Compound; Space group; Functional; Atomization energy per atom with SOC [eV per atom]
tetragonal MgZn2WN4 (magnesium zinc tungsten nitride); No. 121; r²SCAN; 4.55
rhombohedral NaTaN2 (sodium tantalum nitride); No. 166; r²SCAN; 5.65
orthorhombic Zn2TaN3 (zinc tantalum nitride); No. 36; r²SCAN; 4.82